formula; space group; case; functional; wavenumber below which modes carry 50% of the heat in a polycrystal with 100 nm grains [cm^-1]; wavenumber below which modes carry 90% of the heat in a polycrystal with 100 nm grains [cm^-1]
Cd₂SnSiAs₄; I-4, no. 82; at 300 K; r²SCAN+rVV10; 46; 107
CoBO3; R-3c; at 600 K; r²SCAN+U; 187; 354
Sr₃CdPtO₆; R-3c, no. 167; at 300 K; r²SCAN; 73; 197
GaAs; P42/mnm; at 300 K; r²SCAN+rVV10; 74; 162
Rb2TiO3; Cmce; at 300 K; r²SCAN; 51; 343
Cd₂SnGeAs₄; I-4, no. 82; at 600 K; r²SCAN+rVV10; 39; 103
Al3O3N; Pnma; at 600 K; r²SCAN; 171; 413
Zn₂GeAs₄; Pnma, no. 62; at 300 K; r²SCAN; 47; 99
LaZnAsO; R-3m, no. 166; at 600 K; r²SCAN; 63; 132
Cs2PdSb2; Cmcm; at 300 K; r²SCAN+rVV10; 27; 174
CaMgZnF₆; P-31c, no. 163; at 300 K; r²SCAN; 77; 222
magnesium orthostannate (Mg₂SnO₄); Pbam, no. 55; at 300 K; r²SCAN; 136; 340
BaMn₂V₂O₈; I4₁/acd, no. 142; at 600 K; r²SCAN+U; 54; 268
CsSb(PO₄)₂; P-3, no. 147; at 600 K; r²SCAN; 80; 407
Hf₂MoO₆; P-1, no. 2; at 300 K; r²SCAN+U; 113; 290
CaGaO(BO₃); Ccc2, no. 37; at 300 K; r²SCAN; 59; 196
dipotassium tritelluride (K₂Te₃); Pnma, no. 62; at 300 K; r²SCAN+rVV10; 27; 59
Ca₃(BO₃)P; P6₃/mmc, no. 194; at 600 K; r²SCAN; 88; 227
Nowotny–Juza lithium zinc phosphide; -; at 300 K; r²SCAN; 73; 121
BeB2C2; Pmmn; at 600 K; r²SCAN; 272; 736
K₃Gd(PO₄)₂; P2₁/m, no. 11; at 300 K; r²SCAN; 54; 194
Ba₂MgSb₂; Ibam, no. 72; at 300 K; r²SCAN+rVV10; 44; 93
Ca₄As₂Te; Fd-3m, no. 227; at 300 K; r²SCAN+rVV10; 62; 118
Li3GdP2; P-3m1; at 300 K; r²SCAN; 72; 230
Cu2GaCrO4; P-3m1; at 600 K; r²SCAN+U; 135; 309
Ba₂CaCu₂ZnO₆; P4/mmm, no. 123; at 300 K; r²SCAN; 100; 322
CuFeS2; I-42d; at 300 K; r²SCAN; 54; 120
Rb₂Zn₃O₄; C2/c, no. 15; at 300 K; r²SCAN; 52; 199
MgS; P63mc; at 300 K; r²SCAN; 118; 222
IrPTe; P21/c; at 600 K; r²SCAN; 98; 141
strontium lanthanum gallate (SrLaGaO₄); I4mm, no. 107; at 300 K; r²SCAN; 88; 420
Ba₆Te₅S; C2/m, no. 12; at 600 K; r²SCAN+rVV10; 40; 80